DFT results

Crystal & System & Method & Remark & Result \\
\hline
free-standing Hf$_{0.5}$Zr$_{0.5}$O$_{2}$ slab (parent phase: monoclinic P21/c, orientation: ($\bar{1}$11), cation layers: 3) & Hf and Zr ordered in alternating planes, 4 × (O → 2 F) per face per 44 Å² surface cell & r²SCAN on r²SCAN+rVV10 geometries & not checked against measurements & absolute vacuum-level difference between the two surfaces 0.04 eV \\
α-cristobalite SiO2(101) with 4.9 single silanols per nm² & band of the bend of OH bonded to Ru and Si (mixed with the Si-O stretch of O bonded to Ru and Si; one mode per cell) at the reacting site after the step O-Ru(EtCp)* + N2H4 → O-Ru(NHNH2)* + EtCpH (earlier: Ru(EtCp)(dmpd) binds at O-H and loses dmpd as Hdmpd; dmpd = 2,4-dimethylpentadienyl), 1.6 nm² cell & r²SCAN+rVV10 & not checked against measurements; the product may have lower forms & surface-normal component of the infrared intensity per cell 150 km/mol \\
the reaction AlI3* → AlI2* + I* on Al-terminated Al3Ta(110) precovered with 8.6 Cl per nm² & 1.4 nm² cell & optB88-vdW//rev-vdW-DF2 & the same calculation in rev-vdW-DF2 missed its lab check on clean surfaces' barriers; the layer has a lower arrangement that the search missed; the surface itself rearranges; counts from the reactant's rearranged layer; may include a further rebuilding of the surface; it binds differently on the clean surface & ΔE$_{TS}$ relative to the clean surface (gas-phase reference for both) 2.56 eV \\
the gas-phase oxidative addition RhCl(PF3) + CH3OH → RhH(CH3O)Cl(PF3) & - & PW6B95-D3(BJ)//ωB97X-D3(BJ) & the same calculation in ωB97M-V missed its lab check on transition metals' reaction enthalpies & Δ$_{r}$H(298 K) -33.1 kJ/mol \\